1. Zn3CdS4 in R3m, no. 160: PET-OMAD-S+D3(BJ) (machine-learned potential) volume per atom 19.9 Å3/atom
2. Ge3Sb2SeTe5 in P1, no. 1, Bi dopant on a Ge site (site 2 of 3), 1/9 substitution: r2SCAN+rVV10 DOS within ~0.4 eV of EF 0.341 states/eV per atom